DFT results

## MoSiC2 [P-4m2]
PBEsol results
elastic constant C33: 354.5 GPa
elastic constant C44: 63.00 GPa
Poisson's ratio (Hill average): 0.363

## TiTaCo2Al4 [P4mm, tetragonal]
HSE06 results
elastic constant C33: 241.2 GPa
elastic constant C44: 71.59 GPa
Poisson's ratio (Hill average): 0.241

## TaTiSi [P4/mbm]
PBEsol results
elastic constant C33: 340.1 GPa
elastic constant C44: 154.4 GPa
Poisson's ratio (Hill average): 0.223
longitudinal speed of sound in a polycrystal: 6.236 km/s
transverse speed of sound in a polycrystal: 3.722 km/s
elastic Debye temperature: 492.7 K

## NbIr4Al5 [P4/mmm, tetragonal]
PBEsol results
elastic constant C33: 304.9 GPa
elastic constant C44: 140.1 GPa
Poisson's ratio (Hill average): 0.272
longitudinal speed of sound in a polycrystal: 5.623 km/s
transverse speed of sound in a polycrystal: 3.148 km/s
elastic Debye temperature: 433.3 K